the reaction CH3C(CH3)N* → CH3C(CH2)N* + H* on Mo(110) was studied in rev-vdW-DF2 (remark: not checked against measurements), where its reaction energy for separately adsorbed reactants and products equals -0.66 eV.